When amorphous Fe45W14Mn12B29 (at.%) is calculated with r2SCAN (remark: a learned potential made the glass; this method failed its lab check), the vibrational thermal conductivity κ_vib (300 K) is 0.65 W/mK.